| Compound | Symmetry | System | Theory | Calculated energy band gap [eV] |
|---|---|---|---|---|
| monoclinic C4H3N3 | Pc, no. 7 | +1.5% uniaxial strain along [001] | r2SCAN+D3(BJ) | 4.55 |